{"compound": "Pb2FeNbO6", "space_group": "#123", "method": "DFT (PBE)", "theoretical density [g/cm3]": 8.391, "mean NN distance [Å]": 2.131, "unit-cell parameter a [Å]": 3.988, "length of lattice vector c [Å]": 8.203, "average distance from the Fe site to its 6 nearest neighbors [Å]": 2.033, "observed": "PbNb0.5Fe0.5O3 (alloy, rhombohedral perovskite, R3m): density = 8.47 g/cm³ (ceramic, 298 K, X-ray density, X-ray diffraction)"}
{"compound": "TlGaSeTe", "space_group": "#156", "method": "PBE+D3(BJ)", "theoretical density [g/cm3]": 6.619, "mean NN distance [Å]": 2.677, "unit-cell parameter a [Å]": 4.108, "length of lattice vector c [Å]": 33.00, "average distance from the Tl site to its 4 nearest neighbors [Å]": 2.737}
{"compound": "ordered TiMoS1.5Se2.5", "space_group": "#156", "method": "PBE+D3(BJ)", "theoretical density [g/cm3]": 5.580, "mean NN distance [Å]": 2.473, "unit-cell parameter a [Å]": 3.300, "length of lattice vector c [Å]": 24.58, "average distance from the Ti site to its 6 nearest neighbors [Å]": 2.501}
{"compound": "rock-salt CdTe", "method": "DFT-LDA", "theoretical density [g/cm3]": 7.575, "mean NN distance [Å]": 2.974, "unit-cell parameter a [Å]": 5.948, "average distance from the Cd site to its 6 nearest neighbors [Å]": 2.974, "observed": "CdTe (cubic, F-43m): density = 5.85 g/cm³"}